{"compound": "Si", "space_group": "Fd-3m, No. 227", "system": "interstitial Cu at the perfect 60° dislocation, Burgers vector 1/2⟨110⟩, line along ⟨110⟩, glide plane (111), core structure: glide set, with a 5/7 ring and its core atoms paired along the line, one defect per 15.4 Å of line", "method": "r²SCAN", "distance from Cu to its nearest atom (in the bulk, charge +1) [Å]": 2.42, "Löwdin charge of Cu (in the bulk, charge +1) [e]": 0.88}
{"compound": "one Cu interstitial in carbon-doped oxide (SiCOH) with a methyl-to-Si ratio of 1/3", "system": "charge +2, mean over cells' lowest sites", "method": "r²SCAN", "remark": "this method missed its lab check; the glass is a bond-switching model", "distance from Cu to its nearest atom [Å]": 1.94}
{"compound": "GaAs", "space_group": "F-43m, No. 216", "system": "copper on the gallium sublattice at the Ga-core 30° Shockley partial dislocation, Burgers vector 1/6⟨112⟩, line along ⟨110⟩, glide plane (111), core structure: glide set, with its core atoms paired along the line, one defect per 16.0 Å of line", "method": "r²SCAN", "distance from Cu to its nearest atom (at the core, charge 0) [Å]": 2.28, "Löwdin charge of Cu (at the core, charge 0) [e]": 0.67, "distance of its best site from the core's centre (charge 0) [Å]": 0.7, "excess Voronoi volume of its best site in the clean core (charge 0) [%]": -1.0}
{"compound": "an extra Cu atom in amorphous Y2O3", "system": "charge +2, mean over cells' lowest sites", "method": "r²SCAN", "remark": "this method missed its lab check; a learned potential made the glass", "distance from Cu to its nearest atom [Å]": 1.89}
{"compound": "single Cu interstitial in amorphous SiOₓ, x = 1.5", "system": "charge 0, mean over cells' lowest sites", "method": "r²SCAN", "remark": "this method missed its lab check; the glass is a bond-switching model", "distance from Cu to its nearest atom [Å]": 2.10}
{"compound": "Mo", "space_group": "Im-3m, No. 229", "system": "substitutional Cu on the Mo site at the 1/2⟨111⟩ 71° mixed dislocation, Burgers vector 1/2⟨111⟩, line along ⟨111⟩, glide plane (110), one defect per 8.1 Å of line", "method": "GGA-PBEsol", "distance from Cu to its nearest atom (in the bulk) [Å]": 2.72, "Löwdin charge of Cu (in the bulk) [e]": 0.59}
{"compound": "additional copper atom in the amorphous La2O3 matrix", "system": "charge +1, mean over cells' lowest sites", "method": "r²SCAN", "remark": "this method missed its lab check; a learned potential made the glass", "distance from Cu to its nearest atom [Å]": 1.79}
{"compound": "additional copper atom in the amorphous Al2SiO5 matrix", "system": "charge +2, mean over cells' lowest sites", "method": "r²SCAN", "remark": "this method missed its lab check; a learned potential made the glass", "distance from Cu to its nearest atom [Å]": 1.90}
{"compound": "additional copper atom in the amorphous Zr2Al2O7 matrix", "system": "charge +1, mean over cells' lowest sites", "method": "r²SCAN", "remark": "this method missed its lab check; a learned potential made the glass", "distance from Cu to its nearest atom [Å]": 1.87}